formula & symmetry & system & theory & remark & result \\
\hline
Pd$_{3}$Ti$_{2}$Mg & P4/mmm & - & EAM (force field) & doubtful: it relaxed to a cell whose proportions differ from the given one's by over 8% & atomic volume 17.1 Å³/atom \\
Nb$_{5}$Hf & Cmmm & on the lattice of TaNb5 & r2SCAN meta-GGA & without LO-TO splitting & maximum zone-center phonon frequency (no LO-TO splitting) 189 1/cm \\
CuNiBaSi & P6$_{3}$mc & - & PET-OMat-S (machine-learned potential) & - & atomic volume 20.8 Å³/atom \\
ordered LaTa$_{1.5}$Nb$_{0.5}$Ru$_{3}$ & I4mm & - & HSE03 & - & atomic volume 18.0 Å³/atom \\
CrNiF$_{6}$ & R$\bar{3}$ & - & HSE06 hybrid DFT & - & calculated density 3.804 g/cm^3; average nearest-neighbor distance 1.840 Å; lattice parameter along the a axis 5.072 Å; c 13.21 Å; mean distance d$_{avg}$ of the 6 nearest atoms from the Cr site 1.817 Å \\
SrCaAu2Ga2 & P-3m1 & -1.5% uniaxial strain along [1-100] & AM05 & - & electronic density of states near the Fermi level (within about 0.2 eV) 0.571 states/eV per atom \\
ordered PbSi$_{0.5}$Ge$_{1.5}$ & P3m1 & - & DFT (PBEsol) & - & c$_{33}$ 92.71 GPa; c$_{44}$ 23.29 GPa; polycrystalline Poisson's ratio ν (Hill average) 0.285; speed of sound (longitudinal, polycrystalline) 3.562 km s⁻¹; transverse sound velocity v$_{t}$ of the polycrystalline aggregate 1.954 km s⁻¹; elastic Debye temperature θ$_{D}$ 213.8 K \\
ordered Pt$_{5}$Si$_{0.5}$Ge$_{0.5}$ & P$\bar{1}$ & - & DFT (PBEsol) & - & atomic volume 15.0 Å³/atom \\